Relaxed structures from a DFT study of Mn on Al's site at the As core of the perfect 60° dislocation in AlAs (F-43m)

They can include metastable forms and reference structures, such as a clean host or a free molecule. Learned potentials proposed many of the starting structures, and made any amorphous part.

The defect in the dipole's cell (Al287As288Mn, charge -1, net moment 5 μB), relaxed in r2SCAN:
576
Lattice="18.933 -19.7561 -0.9002 22.6942 19.7561 0.4501 0 0 16.0645" pbc="T T T"
As 24.823 -0.433 -0.27
As 23.024 -3.705 -0.017
Al 18.331 -2.875 -0.028
Al 25.332 -2.867 -0.014
As 20.888 -6.995 0.147
Al 23.195 -6.171 0.12
As 16.092 -3.749 0.068
As 30.358 -3.424 0.148
As 20.639 -16.878 0.201
Al 23.023 -16.059 0.225
As 23.22 -13.58 0.234
As 25.62 -10.265 0.205
Al 20.95 -9.461 0.214
Al 27.965 -9.442 0.249
As 27.976 -6.916 0.176
Al 16.271 -6.192 0.218
Al 30.311 -5.993 0.236
Al 16.135 -16.057 0.271
As 16.295 -13.601 0.33
Al 18.603 -12.755 0.266
Al 25.587 -12.766 0.266
As 18.641 -10.294 0.265
As 11.116 -0.638 0.346
Al 14.076 -9.492 0.39
As 14.014 -7.066 0.396
Al 11.623 -3.013 0.423
Al 32.898 -2.764 0.448
As 11.787 -10.307 0.517
Al 9.464 -6.376 0.629
As 40.47 -0.441 0.612
Al 35.969 0.432 0.649
As 7.143 -7.063 0.736
As 33.574 -0.365 0.708
As 9.45 -3.995 0.761
As 36.519 2.851 0.787
Al 5.173 -2.83 0.892
Al 34.494 7.038 0.905
Al 32.189 3.946 0.954
As 32.174 6.345 1.009
As 5.757 -0.426 1.094
Al 1.215 0.444 1.055
Al 8.215 0.368 1.074
As 8.896 2.746 1.099
As 29.927 3.115 1.067
Al 29.848 10.284 1.112
Al 11.338 3.441 1.231
As 11.33 6.005 1.234
Al 27.584 7.082 1.178
As 13.676 9.454 1.24
As 27.545 9.503 1.204
As 25.33 6.188 1.298
Al 13.652 6.926 1.296
As 20.684 9.447 1.329
Al 16.019 10.273 1.307
Al 22.991 10.291 1.3
As 23.05 12.749 1.333
As 16.09 12.763 1.311
Al 25.358 13.612 1.291
As 16.251 2.843 1.425
Al 25.459 3.743 1.357
As 18.412 6.153 1.366
Al 20.72 6.984 1.357
Al 18.45 13.566 1.352
As 18.655 16.031 1.413
As 25.542 16.062 1.375
Al 21.033 16.882 1.418
As 14.414 -0.528 1.525
As 23.218 2.859 1.457
Al 18.556 3.685 1.453
Al 16.654 0.39 1.627
As 21.359 -0.439 1.713
As 28.265 -0.366 1.726
Al 23.621 0.422 1.699
As 19.52 -3.715 2.002
As 26.622 -3.653 2.037
Al 21.798 -2.878 1.962
Al 30.254 0.918 2.001
As 24.405 -6.973 2.142
Al 19.71 -6.172 2.147
Al 14.915 -2.913 2.056
Al 28.966 -2.765 2.088
Al 19.549 -16.043 2.229
Al 22.071 -12.754 2.24
As 22.116 -10.279 2.223
Al 24.446 -9.455 2.213
As 17.428 -7.015 2.226
Al 26.732 -6.136 2.163
As 17.212 -16.907 2.268
As 19.734 -13.581 2.266
As 29.139 -10.307 2.271
Al 17.499 -9.466 2.277
As 31.488 -6.88 2.272
Al 15.199 -12.746 2.352
As 15.211 -10.307 2.383
Al 12.867 -6.268 2.42
Al 33.868 -6.135 2.413
As 12.74 -3.852 2.413
Al 10.636 -9.536 2.546
As 34.035 -3.653 2.464
Al 36.471 -2.869 2.526
As 10.608 -7.136 2.61
As 37.023 -0.445 2.647
Al 39.4 0.419 2.631
Al 6.056 -6.211 2.767
Al 8.447 -3.092 2.804
Al 32.655 0.695 2.756
Al 35.52 3.781 2.814
As 6.135 -3.781 2.876
As 33.226 3.063 2.934
As 35.597 6.207 2.894
Al 31.035 7.107 3.038
As 9.011 -0.721 3.109
As 2.275 -0.427 3.058
Al 4.647 0.441 3.09
As 5.173 2.828 3.111
Mn 7.644 3.616 3.139
Al 28.777 3.906 3.104
As 31.001 9.513 3.099
As 7.805 6.167 3.157
As 28.743 6.314 3.168
Al 10.146 6.916 3.219
Al 12.513 10.341 3.229
Al 26.415 10.318 3.228
As 12.657 2.732 3.288
As 14.883 6.128 3.324
Al 24.175 7.011 3.311
As 17.194 9.444 3.323
As 24.13 9.461 3.301
Al 19.523 10.268 3.338
As 26.445 12.753 3.283
Al 13.127 0.274 3.432
As 26.609 2.906 3.367
Al 14.978 3.637 3.394
As 21.893 6.16 3.368
Al 17.21 6.964 3.362
As 19.593 12.735 3.357
Al 21.923 13.577 3.35
As 22.126 16.033 3.418
Al 24.465 16.909 3.397
As 19.769 2.86 3.483
Al 22.047 3.704 3.452
As 17.884 -0.442 3.68
As 24.823 -0.433 3.747
Al 20.151 0.413 3.683
Al 27.047 0.494 3.689
As 23.024 -3.705 4
Al 18.33 -2.874 3.988
Al 25.332 -2.867 4.003
Al 23.195 -6.17 4.136
As 16.091 -3.749 4.083
As 20.641 -16.878 4.24
Al 23.026 -16.06 4.205
As 23.22 -13.58 4.244
Al 25.586 -12.763 4.235
As 25.62 -10.263 4.239
Al 20.95 -9.461 4.228
As 20.887 -6.995 4.163
As 27.976 -6.915 4.194
Al 16.271 -6.191 4.234
As 30.358 -3.424 4.165
Al 16.135 -16.057 4.289
As 16.295 -13.601 4.347
Al 18.603 -12.755 4.28
As 18.641 -10.294 4.28
Al 27.965 -9.441 4.26
Al 30.311 -5.993 4.253
Al 14.076 -9.491 4.406
As 14.013 -7.065 4.412
Al 11.624 -3.012 4.439
As 11.119 -0.637 4.367
As 11.787 -10.307 4.533
Al 32.898 -2.764 4.465
Al 9.463 -6.375 4.642
As 40.47 -0.441 4.633
As 33.573 -0.365 4.725
Al 35.968 0.432 4.666
As 7.143 -7.063 4.752
As 9.45 -3.994 4.771
As 36.519 2.851 4.804
Al 5.174 -2.829 4.907
Al 34.494 7.038 4.921
Al 32.189 3.946 4.97
As 32.174 6.345 5.025
As 5.759 -0.423 5.093
Al 1.215 0.445 5.073
Al 8.216 0.379 5.108
As 29.927 3.116 5.083
Al 29.848 10.284 5.128
As 8.908 2.759 5.182
As 11.333 6.005 5.239
Al 27.584 7.082 5.194
As 27.545 9.503 5.22
Al 11.346 3.44 5.283
As 25.33 6.188 5.314
Al 13.653 6.927 5.311
As 20.685 9.448 5.345
As 13.676 9.455 5.254
Al 16.019 10.274 5.324
Al 22.991 10.292 5.317
As 23.051 12.749 5.349
As 16.09 12.763 5.327
Al 25.358 13.612 5.307
As 16.251 2.843 5.439
Al 25.458 3.743 5.373
As 18.412 6.153 5.381
Al 20.72 6.984 5.373
Al 18.45 13.566 5.368
As 18.655 16.031 5.43
As 25.543 16.063 5.389
Al 21.033 16.882 5.436
As 14.416 -0.528 5.54
As 23.218 2.859 5.473
Al 18.556 3.685 5.468
Al 16.656 0.391 5.644
As 21.359 -0.439 5.729
As 28.265 -0.366 5.742
Al 23.62 0.422 5.715
As 19.52 -3.716 6.018
Al 21.798 -2.877 5.978
Al 30.253 0.919 6.018
As 26.622 -3.653 6.054
Al 14.916 -2.913 6.072
Al 28.966 -2.765 6.105
Al 19.54 -16.039 6.25
Al 22.069 -12.752 6.246
As 22.113 -10.278 6.239
Al 24.44 -9.449 6.232
As 17.428 -7.015 6.242
As 24.403 -6.969 6.162
Al 19.709 -6.172 6.163
Al 26.732 -6.136 6.18
As 17.207 -16.906 6.289
As 19.732 -13.578 6.283
As 29.126 -10.326 6.286
Al 17.499 -9.465 6.293
As 31.483 -6.89 6.288
Al 15.199 -12.745 6.368
As 15.211 -10.307 6.399
Al 12.867 -6.267 6.436
Al 33.865 -6.14 6.43
As 12.74 -3.851 6.43
As 34.032 -3.657 6.481
Al 36.47 -2.87 6.543
Al 10.636 -9.535 6.561
As 10.607 -7.135 6.625
Al 39.398 0.419 6.649
As 37.021 -0.445 6.664
Al 6.055 -6.215 6.783
Al 8.448 -3.111 6.821
Al 32.654 0.695 6.773
Al 35.52 3.781 6.831
As 6.133 -3.785 6.891
As 35.596 6.207 6.91
As 33.226 3.063 6.951
As 9.016 -0.745 7.121
As 2.301 -0.412 7.073
Al 4.69 0.445 7.095
As 5.252 2.873 7.118
Al 7.71 3.615 7.139
Al 28.776 3.906 7.119
Al 31.035 7.108 7.054
As 31.001 9.514 7.115
As 7.79 6.119 7.165
As 28.742 6.314 7.184
Al 10.161 6.893 7.226
Al 12.508 10.328 7.243
Al 26.415 10.316 7.244
As 12.683 2.729 7.312
As 14.887 6.129 7.339
Al 24.175 7.011 7.327
As 17.196 9.446 7.339
As 24.129 9.46 7.317
As 26.444 12.752 7.299
Al 13.132 0.266 7.45
As 26.609 2.906 7.383
Al 14.997 3.639 7.417
As 21.893 6.16 7.384
Al 17.214 6.966 7.378
Al 19.525 10.27 7.354
As 19.596 12.737 7.373
Al 21.926 13.581 7.366
As 22.134 16.038 7.434
Al 24.476 16.918 7.41
As 19.769 2.86 7.498
Al 22.047 3.704 7.468
As 17.886 -0.442 7.696
Al 20.152 0.413 7.699
Al 27.046 0.493 7.705
As 24.822 -0.433 7.763
As 23.023 -3.704 8.017
Al 18.331 -2.875 8.004
Al 25.331 -2.867 8.019
As 16.091 -3.749 8.099
As 20.667 -16.876 8.243
Al 23.051 -16.046 8.229
As 25.623 -10.282 8.246
Al 20.948 -9.461 8.244
As 20.887 -6.995 8.179
As 27.974 -6.922 8.209
Al 16.27 -6.191 8.25
Al 23.194 -6.169 8.154
As 30.357 -3.428 8.181
Al 16.132 -16.056 8.308
As 23.21 -13.573 8.261
Al 18.602 -12.752 8.297
Al 25.574 -12.781 8.266
As 18.639 -10.293 8.297
Al 27.966 -9.449 8.277
Al 30.31 -5.998 8.269
As 16.294 -13.6 8.363
Al 14.075 -9.491 8.421
As 14.013 -7.065 8.428
As 11.119 -0.636 8.386
As 11.786 -10.308 8.548
Al 11.626 -3.012 8.458
Al 32.897 -2.765 8.481
As 40.478 -0.44 8.647
Al 9.466 -6.381 8.66
As 33.573 -0.366 8.741
Al 35.968 0.432 8.683
As 7.144 -7.063 8.768
As 9.454 -4.001 8.79
As 36.517 2.851 8.822
Al 5.17 -2.839 8.922
Al 34.494 7.039 8.937
Al 32.187 3.946 8.986
As 32.173 6.345 9.041
As 5.747 -0.427 9.115
Al 8.194 0.34 9.111
Al 1.226 0.445 9.085
As 29.925 3.114 9.099
Al 29.848 10.283 9.144
As 8.856 2.758 9.175
Al 27.584 7.081 9.21
As 27.546 9.502 9.236
Al 11.359 3.453 9.28
As 11.332 6.006 9.259
As 25.33 6.188 9.33
Al 13.661 6.927 9.326
As 13.674 9.452 9.271
Al 16.019 10.273 9.339
Al 22.991 10.291 9.333
As 16.09 12.762 9.343
Al 25.357 13.611 9.323
Al 25.459 3.742 9.389
As 18.414 6.153 9.398
Al 20.721 6.985 9.389
As 20.685 9.448 9.362
As 23.05 12.749 9.365
Al 18.45 13.566 9.384
As 18.657 16.031 9.446
As 25.539 16.063 9.406
As 16.258 2.842 9.46
As 23.219 2.859 9.488
Al 18.562 3.686 9.487
Al 21.036 16.883 9.451
As 14.419 -0.53 9.557
As 21.359 -0.438 9.745
Al 16.659 0.389 9.661
Al 23.621 0.422 9.731
As 28.264 -0.368 9.758
As 19.52 -3.716 10.034
Al 21.797 -2.876 9.994
Al 30.253 0.917 10.032
As 26.621 -3.656 10.069
Al 14.918 -2.915 10.089
Al 28.965 -2.767 10.121
Al 24.443 -9.461 10.245
As 24.404 -6.979 10.175
Al 19.709 -6.172 10.18
Al 26.731 -6.14 10.195
As 17.22 -16.906 10.3
Al 19.558 -16.041 10.26
As 19.731 -13.579 10.298
Al 22.065 -12.75 10.272
As 22.112 -10.278 10.255
As 29.125 -10.329 10.304
Al 17.497 -9.464 10.31
As 17.427 -7.015 10.258
As 31.483 -6.892 10.304
Al 15.198 -12.744 10.384
As 15.21 -10.306 10.415
Al 33.865 -6.141 10.446
As 12.742 -3.852 10.447
Al 12.868 -6.268 10.453
As 34.033 -3.658 10.496
Al 10.637 -9.539 10.578
As 10.609 -7.139 10.642
Al 36.472 -2.87 10.558
As 37.025 -0.446 10.679
Al 39.404 0.419 10.663
Al 6.056 -6.214 10.799
Al 8.45 -3.108 10.833
Al 32.653 0.695 10.788
Al 35.515 3.782 10.846
As 6.135 -3.783 10.907
As 35.595 6.208 10.926
As 33.222 3.063 10.967
As 9.015 -0.737 11.137
As 2.298 -0.411 11.091
Al 4.684 0.442 11.122
As 5.242 2.872 11.146
Al 28.776 3.905 11.136
Al 31.035 7.107 11.07
As 31.001 9.513 11.132
Al 7.682 3.623 11.171
As 7.788 6.12 11.188
As 28.742 6.313 11.2
As 12.668 2.728 11.321
Al 10.163 6.893 11.251
Al 24.176 7.011 11.344
As 24.13 9.461 11.333
Al 12.508 10.327 11.262
Al 26.415 10.317 11.26
As 26.445 12.753 11.315
As 26.609 2.906 11.399
Al 14.991 3.638 11.428
As 14.886 6.128 11.356
As 21.894 6.161 11.401
Al 17.214 6.965 11.395
As 17.195 9.445 11.355
Al 19.524 10.269 11.37
As 19.595 12.737 11.389
Al 21.926 13.58 11.383
Al 24.474 16.917 11.429
Al 13.132 0.263 11.463
As 19.773 2.859 11.515
Al 22.05 3.704 11.485
As 22.133 16.038 11.45
As 17.887 -0.443 11.713
Al 20.154 0.412 11.716
Al 27.046 0.493 11.721
As 24.823 -0.433 11.779
As 23.023 -3.705 12.03
Al 18.332 -2.875 12.02
Al 25.332 -2.867 12.034
As 16.093 -3.75 12.117
As 20.887 -6.995 12.195
As 27.974 -6.923 12.225
Al 23.194 -6.17 12.166
As 30.356 -3.428 12.196
As 20.666 -16.876 12.262
Al 16.132 -16.056 12.316
Al 23.05 -16.046 12.267
As 23.21 -13.573 12.282
Al 18.602 -12.753 12.314
Al 25.574 -12.782 12.299
As 18.639 -10.293 12.312
As 25.623 -10.282 12.263
Al 20.948 -9.461 12.262
Al 27.965 -9.449 12.297
Al 16.271 -6.192 12.267
Al 30.31 -5.998 12.286
As 16.294 -13.6 12.378
Al 14.075 -9.491 12.438
As 14.014 -7.066 12.445
As 11.119 -0.635 12.402
Al 11.626 -3.014 12.474
Al 32.897 -2.766 12.497
As 11.786 -10.307 12.566
Al 9.466 -6.381 12.674
As 40.478 -0.44 12.663
Al 35.967 0.431 12.696
As 7.144 -7.064 12.784
As 9.454 -4.001 12.802
As 33.573 -0.366 12.756
As 36.517 2.851 12.833
Al 5.17 -2.84 12.941
Al 32.188 3.947 13.003
Al 34.494 7.039 12.954
As 5.745 -0.428 13.136
Al 8.191 0.339 13.132
Al 1.226 0.445 13.107
As 29.925 3.116 13.116
As 32.173 6.345 13.057
As 8.855 2.757 13.172
Al 27.584 7.081 13.226
Al 29.848 10.283 13.16
Al 11.357 3.453 13.299
As 11.332 6.006 13.28
As 25.33 6.187 13.346
Al 13.66 6.927 13.345
As 13.674 9.452 13.288
As 27.546 9.502 13.252
Al 22.991 10.291 13.349
Al 25.357 13.611 13.339
Al 25.459 3.742 13.406
As 18.414 6.153 13.414
Al 20.721 6.985 13.405
As 20.685 9.448 13.377
Al 16.019 10.273 13.356
As 23.05 12.749 13.381
As 16.09 12.762 13.359
Al 18.45 13.566 13.4
As 25.539 16.063 13.423
As 16.258 2.841 13.47
As 23.219 2.859 13.506
Al 18.562 3.685 13.5
As 18.657 16.031 13.462
Al 21.036 16.883 13.468
As 14.418 -0.53 13.572
Al 16.658 0.389 13.676
Al 23.621 0.421 13.747
As 21.36 -0.439 13.762
As 28.265 -0.367 13.774
Al 21.798 -2.878 14.01
Al 30.254 0.919 14.05
As 19.521 -3.716 14.051
As 26.622 -3.653 14.085
Al 14.917 -2.915 14.104
Al 28.966 -2.765 14.137
As 24.403 -6.97 14.187
Al 19.71 -6.172 14.196
Al 26.732 -6.136 14.211
As 17.207 -16.906 14.311
Al 19.539 -16.039 14.271
As 19.732 -13.578 14.314
Al 22.069 -12.752 14.298
As 22.113 -10.278 14.271
As 29.125 -10.327 14.322
Al 17.499 -9.466 14.327
Al 24.441 -9.451 14.26
As 17.428 -7.016 14.275
As 31.483 -6.89 14.321
Al 15.199 -12.746 14.4
As 15.211 -10.307 14.432
Al 12.867 -6.268 14.469
Al 33.864 -6.14 14.462
As 12.741 -3.853 14.462
As 34.032 -3.657 14.512
Al 10.636 -9.535 14.595
Al 36.47 -2.871 14.574
As 10.607 -7.135 14.66
As 37.021 -0.446 14.693
Al 39.398 0.419 14.677
Al 6.055 -6.215 14.815
Al 8.45 -3.114 14.848
Al 32.654 0.695 14.804
As 6.134 -3.785 14.925
Al 35.519 3.781 14.862
As 35.596 6.207 14.942
As 33.226 3.063 14.983
As 2.3 -0.412 15.109
Al 4.689 0.444 15.15
Al 31.035 7.108 15.087
As 31 9.514 15.148
As 9.01 -0.749 15.15
As 5.249 2.872 15.173
Al 7.708 3.612 15.202
Al 28.777 3.906 15.153
As 7.789 6.117 15.212
As 28.742 6.314 15.217
As 12.68 2.73 15.332
Al 10.16 6.893 15.276
As 24.129 9.46 15.349
Al 12.507 10.328 15.28
Al 26.415 10.316 15.276
As 26.444 12.752 15.331
As 26.609 2.906 15.416
Al 14.995 3.639 15.44
As 14.886 6.129 15.374
As 21.893 6.16 15.417
Al 17.213 6.966 15.411
Al 24.175 7.01 15.36
As 17.196 9.446 15.371
Al 19.525 10.27 15.386
As 19.596 12.737 15.405
Al 21.926 13.581 15.399
Al 24.475 16.917 15.447
Al 13.129 0.267 15.478
As 19.769 2.859 15.532
Al 22.047 3.703 15.501
As 22.134 16.038 15.466
As 17.885 -0.442 15.729
Al 20.152 0.412 15.732
Al 27.047 0.493 15.737
